{"formula": "titanium atom replacing rhodium at the Σ3 [1-10](111) symmetric tilt grain boundary in RhAl of CsCl type", "case": "solute on the roomiest Rh site, 0.61 nm² of boundary per solute atom", "xc": "DFT-r2SCAN", "remark": "not checked against measurements", "solute binding energy relative to a substitutional site in bulk RhAl, negative if bound [eV]": -1.19}
{"formula": "OH-terminated amorphous Al2O3 (7.2 OH nm⁻²)", "case": "reaction O-H* + AlMe2(OiPr) → O-AlMe(OiPr)* + CH4 (AlMe2(OiPr) = isopropoxodimethylaluminium) at a full inhibitor layer of aniline (bound by aniline + OH* → C6H6N* + H2O; 4.5 per nm²), in-plane cell area 1.11 nm²", "xc": "r2SCAN+rVV10", "remark": "one patch of a glass that a learned potential made; the slab has a lower form", "qB(reacting O, TS) from Bader charge analysis [e]": -1.57, "qB(reacting H, TS) from Bader charge analysis [e]": 0.48, "qB(reacting Al, TS) from Bader charge analysis [e]": 2.48, "qB(reacting C, TS) from Bader charge analysis [e]": -0.68}
{"formula": "reaction Al(Me-amd)I2* → Al(Me-amd)I* + I* on Al-terminated θ-CuAl2(001)", "case": "Me-amd: N,N'-dimethylacetamidinate", "xc": "r2SCAN+rVV10//rev-vdW-DF2", "remark": "this method puts whole depositions too far uphill", "energy of reaction with all species adsorbed separately [eV]": -0.01}
{"formula": "bare (110) face of molybdenum", "case": "reaction Mo(PhEt)2 → C16H19Mo* + H* (by C-H scission; Mo(PhEt)2 = bis(ethylbenzene)molybdenum), in-plane cell area 1.12 nm²", "xc": "r2SCAN+rVV10", "remark": "not checked against measurements; a structure isn't fully relaxed", "ΔE, separated reactants → adsorbed products, annealed surface [eV]": -5.02}
{"formula": "gallium nitride", "case": "F dopant on a N site next to a F dopant on a N site (F_N–F_N), lowest-energy configuration for each charge state", "xc": "DFT-r2SCAN", "remark": "not checked against measurements", "lowest diagonal component of the elastic dipole tensor in its principal axes, for charge state +2 and a Fermi level at the valence band edge (positive if it swells the crystal) [eV]": 6.6, "median eigenvalue of Pij for q = +2 and EF = Ev (positive = lattice expansion) [eV]": 12.4, "P1 in the +2 charge state for EF = Ev (elastic dipole principal values ordered P1 ≥ P2 ≥ P3, positive for dilatation of the crystal) [eV]": 23.6}
{"formula": "nickel monoaluminide", "sg": "#221", "case": "Li impurity, element-rich limits at μi = μi(pure element) or where a vacancy formation energy reaches zero, other compounds neglected", "xc": "RPBE on r2SCAN geometries", "remark": "the same calculation in r2SCAN missed its lab check; this route is in doubt", "equilibrium activation energy Q for diffusion via Ni vacancies in the Ni-rich limit, measured from its lowest-energy site [eV]": 4.70, "Ni-rich equilibrium activation enthalpy of diffusion via V_Al, with its most stable site as the zero of energy [eV]": 2.61, "Al-rich equilibrium activation enthalpy of diffusion via V_Ni, with its most stable site as the zero of energy [eV]": 2.41, "equilibrium activation energy Q for diffusion via Al vacancies in the Al-rich limit, measured from its lowest-energy site [eV]": 4.48}
{"formula": "the gas-phase dissociative ionization e⁻ + Ru(CO)4(thf) → Ru(CO)4 + THF⁺ + 2 e⁻", "case": "thf: tetrahydrofuran", "xc": "r2SCAN-D4//ωB97X-D3(BJ)", "remark": "not checked against measurements", "thermochemical reaction threshold ΔE(0 K) [eV]": 9.62}
{"formula": "homogeneous gas reaction in which TiCl4 and Al(CH3)3 swap ligands to yield Ti(CH3)Cl3 and Al(CH3)2Cl", "xc": "PW6B95-D3(BJ)//ωB97X-D3(BJ)", "remark": "not checked against measurements", "enthalpy of the singlet transition state for step 2 of 2 relative to the separated reactants at 298 K [kJ/mol]": -22.8}
{"formula": "otherwise Cl-covered Si(001)-2×1", "case": "reaction PCl3(g) → PCl2* + Cl* (dissociative adsorption) at the two atoms of one dimer (bare Si and bare Si), 2.36 nm² cell", "xc": "RPBE//r2SCAN+rVV10", "remark": "not checked against measurements", "adsorption energy E_ads of the reactant (negative = exothermic) [eV]": 0.41, "E(product) − E(separated reactants) [eV]": -1.44}
{"formula": "gas-phase dissociative ionization e⁻ + SiMe2Br2 → SiMeBr2 + CH3⁺ + 2 e⁻", "xc": "ωB97M-V//ωB97X-D3(BJ)", "remark": "not checked against measurements", "thermochemical reaction threshold ΔE(0 K) [eV]": 13.71}
{"formula": "the gas-phase dissociation CoCp(C2H4) → Co(C2H4) + Cp", "xc": "r2SCAN-D4//ωB97X-D3(BJ)", "remark": "not checked against measurements; a ground state's spin is unsure", "BDE at 0 K [eV]": 3.98}
{"formula": "α-cristobalite SiO2 (101) with silanol number αOH = 4.9 nm⁻² (single silanols)", "case": "surface O atom (bonded to H, and to O of the adsorbate; accepting an H bond from O, donating an H bond to O; 0.1 Å above the adsorbate-free surface's top heavy atom) beside reacted atomic O (turned into HO2 (with OH from the slab, on Si)), θ = 0.61 nm⁻²", "xc": "r2SCAN on r2SCAN+rVV10 geometries", "remark": "other products may be lower; less sure, as electrons probably drifted into a level that the hole pulls down", "Bader atomic charge q(O) in the core-hole final state, hole charge counted [e]": -0.42}
{"formula": "zinc-blende ZnS", "case": "Sn dopant on a Zn site (Sn_Zn), net magnetization 0 μB (q = +2), 1 μB (q = +1)", "xc": "DFT-HSE06", "mass-weighted displacement ΔQ between charge states +2 and +1 [amu^½ Å]": 2.22, "ΔR_max between charge states +2 and +1 [Å]": 0.15}
{"formula": "InGaZnO4", "sg": "P2/m", "case": "Al on Zn's site next to a vacancy of Zn, Ga and Zn ordered in rows, charge 0, spin 1/2, about C1 symmetry, nucleus: Zn with 4 O at 1.97 to 2.00 Å, 2.0 Å from the atom with the most spin", "xc": "DD-PBE0 on HSE06 geometries", "remark": "this charge is never the stable one; the isotropic part lacks core polarization", "⁶⁷Zn Fermi contact parameter a [MHz]": -15.2, "axial hyperfine parameter b(⁶⁷Zn) (where A∥ = a + 2b) [MHz]": -1.07}
{"formula": "reaction Co(EtCp)2(g) + Al(CH3)3(g) → CoAl(s) + 31/14 cyclo[C(CHCH3)CHCHCHCH](g) + 23/14 H2(g) + 3/2 CH4(g)", "xc": "optB88-vdW//rev-vdW-DF2", "remark": "this method missed its lab check, putting depositions too far uphill", "electronic reaction energy ΔEr [eV]": 0.65, "ΔG_rxn (200 °C, each gas at 1 bar) [eV]": -1.58, "ΔG_rxn (300 °C, each gas at 1 bar) [eV]": -1.97, "ΔG_rxn (400 °C, each gas at 1 bar) [eV]": -2.36}
{"formula": "loss of F⁻ from gaseous Si2F6⁻ to give SiF3SiF2", "case": "parent molecule: hexafluorodisilane", "xc": "ωB97M-V//ωB97X-D3(BJ)", "remark": "not checked against measurements", "0 K dissociation energy [eV]": 4.09}
{"formula": "Ir(211) with adsorbed BOC(CF3)(CHC(CF3)(O))", "xc": "rev-vdW-DF2", "nearest surface Ir distance from adsorbate B [Å]": 2.08, "nearest surface Ir distance from adsorbate C [Å]": 2.13, "nearest surface Ir distance from adsorbate O [Å]": 1.99, "length of the B–O bond in the adsorbed state [Å]": 1.34, "longest O–C bond in the adsorbed species [Å]": 1.47, "maximum C-C bond length within the adsorbate [Å]": 1.56}
{"formula": "surface reaction TiI4* + Al* → TiI3* + AlI* on the Al-terminated Al3Ti(110) surface", "xc": "harmonic transition-state theory on r2SCAN+rVV10//rev-vdW-DF2", "remark": "the same calculation in rev-vdW-DF2 missed its lab check on barriers; may include the slab's own magnetism", "log10 of the forward rate constant in s⁻¹ at 200 °C, per site at unit coverages": 9.0, "log10 of the forward rate constant in s⁻¹ at 300 °C, per site at unit coverages": 9.7, "log10 of the forward rate constant in s⁻¹ at 400 °C, per site at unit coverages": 10.2, "log10 of the reverse rate constant in s⁻¹ at 300 °C, per site at unit coverages": 7.0}
{"formula": "amorphous Si3N4 with surface densities of 4.3 NH2 and 4.3 NH per nm²", "case": "reaction [C4H8O]* + Ru(dmbd)(CO)3 → [C4H8O]Ru(dmbd)(CO)2* + CO (Ru(dmbd)(CO)3 = tricarbonyl(2,3-dimethylbutadiene)ruthenium) at a full inhibitor layer of butanal (bound by butanal → C4H8O*; 0.9 per nm²), in-plane cell area 1.16 nm²", "xc": "rev-vdW-DF2//r2SCAN+rVV10", "remark": "not checked against measurements; a spectator ligand has slipped on or left its metal; its edge-sharing tetrahedra may be unusually reactive; one patch of a glass that a learned potential made; the slab has a lower form", "E(adsorbed products) − E(separated reactants) [eV]": 1.83, "ΔE, separated reactants → separated products [eV]": 2.02}
{"formula": "zinc-blende SiC (3C, F-43m) containing 7.6×10²⁰ Ga atoms/cm³ in place of 1.56% of the C atoms", "case": "without spin-orbit coupling, periodic arrangement of neutral dopant atoms, undoped bulk r2SCAN cell dimensions", "xc": "DFT-r2SCAN", "remark": "not checked against measurements", "calculated mean energy of the second-lowest minority-spin impurity band in the gap (above the valence band edge) [eV]": 1.26, "calculated bottom of the second-lowest minority-spin impurity band in the gap (above the valence band edge) [eV]": 1.10, "calculated top of the second-lowest minority-spin impurity band in the gap (above the valence band edge) [eV]": 1.41, "filling of the second-lowest minority-spin impurity band in the gap [%]": 52, "share on Ga of the second-lowest minority-spin impurity band in the gap [%]": 30, "weight of the second-lowest minority-spin in-gap impurity band on the atoms neighboring Ga [%]": 24}
{"formula": "gallium arsenide", "sg": "#216", "case": "substitutional Sc on the Ga site at the (111) intrinsic stacking fault, net charge 0 e", "xc": "r2SCAN (VASP)", "relaxation volume far from the fault [Å^3]": 11.9}
{"formula": "Mn-doped monoclinic ZrO2 (P21/c) with Mn on 3.12% of cation sites and charge-compensating vacancies on 1.56% of O sites", "case": "fully relaxed, single Zr31MnO63 SQS", "xc": "HSE06 on r2SCAN+rVV10 geometries", "remark": "not checked against measurements", "calculated band-gap energy (counting any defect levels) [eV]": 3.32}
{"formula": "gas-phase dissociative electron attachment e⁻ + TaCl4(SMe) → TaCl3(SMe)⁻ + Cl", "xc": "r2SCAN-D4//ωB97X-D3(BJ)", "remark": "not checked against measurements", "thermochemical reaction threshold ΔE(0 K) [eV]": 2.32}
{"formula": "one W atom on a free-standing trigonal-prismatic (1H) MoTe2 monolayer missing one Te atom from its upper face", "case": "adsorption site on approach from below", "xc": "r2SCAN+rVV10", "QTAIM charge of W [e]": 0.37, "Hirshfeld magnetic moment of W [μ_B]": 3.80, "net spin magnetization [μ_B]": 6, "closest W–Te distance [Å]": 2.65, "closest W–Mo distance [Å]": 3.27}
{"formula": "CHOH(a) → COH(a) + H(a) on NiSi(111)-Ni/Si", "xc": "rev-vdW-DF2", "stretched C-H bond length in the TS geometry (bond breaking) [Å]": 1.71, "modulus of the imaginary harmonic frequency of the transition structure on a rigid slab [cm⁻¹]": 976, "Q_ads^TS (Bader, net) [e]": -1.53, "ZPE correction to Ea,fwd [eV]": -0.16}
{"formula": "zinc-blende SiGe", "case": "H interstitial (H_i), an ordered alloy, charge 0, spin 1/2, about C3v symmetry, nucleus: H with 1 Si at 1.58 Å, part of the defect, 4.33 Å from the atom with the most spin", "xc": "PBEsol on HSE06 geometries", "remark": "this charge is never the stable one; probably depends on the cell's size; sensitive to the k-mesh; rough, as it's sensitive to the k-mesh", "¹H isotropic hyperfine coupling constant [MHz]": 21.5, "¹H dipolar hyperfine coupling T (A∥ = a_iso + 2T) [MHz]": 0.01}
{"formula": "octafluorocyclobutane adsorbed on AlN(0001), with NH2 on three in four of the top Al atoms and NH3 on the rest", "case": "molecular adsorption, coverage 1.00 nm⁻²", "xc": "r2SCAN+rVV10", "remark": "the slab has an unscreened polarization field", "total Bader charge summed over the adsorbate atoms, net of nuclear charge [e]": -0.03, "ΔE_vac on adsorption [eV]": 0.25}
{"formula": "bare (0001) face of ruthenium", "case": "reaction MoCl5 → MoCl4* + Cl* at a full inhibitor layer of acetylacetone (enol) (bound by Hacac → C5H7O2* + ½ H2; 2.5 per nm²), lateral cell area 1.57 nm², under 10 Pa of gas", "xc": "transition-state theory on r2SCAN+rVV10", "remark": "not checked against measurements; from a constrained structure, not a true saddle; the inhibitors move aside, over an unknown barrier; the rate leaves out the wait in a deeper state, so may be far too fast; the top may be a constrained point on the way into the layer; with estimated vibrations", "log kb (base 10, backward reaction, s⁻¹) at 400 °C": -4.9, "log10 γ (γ = reaction probability per collision) at 400 °C": 0.0}
{"formula": "gaseous TiO(OH)⁻", "case": "triplet, anion of: hydroxooxotitanium", "xc": "ωB97X-D3(BJ)", "remark": "a ground state's spin is unsure", "ZPVE [eV]": 0.395}
{"formula": "Sc-doped α-PbO2-type TiO2 (2 Sc_Ti + 1 V_O per 16 f.u.)", "case": "lowest-energy configuration found, zero stress", "xc": "HSE06 on r2SCAN+rVV10 geometries", "remark": "the same calculation in r2SCAN+rVV10 missed its lab check; the rutile cell can't hold a distortion that may lower it; these methods wrongly put other TiO2 phases below rutile; the α-PbO2-type cell's phonons weren't tested", "energy relative to rutile [meV per formula unit]": 23.6}
{"formula": "otherwise H-terminated Ge(110)", "case": "reaction SiHCl3(g) → SiHCl2* + Cl* (dissociative adsorption) at two bonded surface atoms (bare Ge and bare Ge), in-plane supercell area 1.36 nm²", "xc": "HSE06-D3(BJ)//r2SCAN+rVV10 with a ωB97M-V cluster correction", "remark": "r2SCAN+rVV10 missed its lab check on barriers", "activation energy from the adsorbed state [eV]": 0.55, "transition state energy with respect to the isolated reactants [eV]": 0.06, "reverse activation barrier Ea(rev) [eV]": 1.80, "overall barrier height, largest energy difference between any state and a later, higher one [eV]": 0.55}
{"formula": "beta-gallium oxide", "case": "N dopant on an O site next to the H interstitial (N_O–H_i), charge +1, spin 1/2, on the O site with 3 Ga at a mean 1.87 Å, about C1 symmetry, nucleus: Ga with 5 O at 1.95 to 2.11 Å and 1 N at 1.96 Å, 1.96 Å from the atom with the most spin", "xc": "PBEsol on HSE06 geometries", "remark": "this charge is never the stable one; the isotropic part lacks core polarization", "isotropic hyperfine parameter a(⁶⁹Ga) [MHz]": -98.0, "axial hyperfine coupling constant b of ⁶⁹Ga (with A∥ = a + 2b) [MHz]": 1.67}